r²SCAN+rVV10 gives HfCp2Me2 adsorbed on W(110), with half a layer of O in threefold hollows (2×1) (coverage 0.88 per nm², intact) (remark: at best metastable, as a reacted form is lower in r2SCAN+rVV10) a shortest bond from adsorbate C to surface W of 2.31 Å, a largest change in Hf-C bond length on adsorption of 0.160 Å and a largest change in C-H bond length on adsorption of 0.017 Å.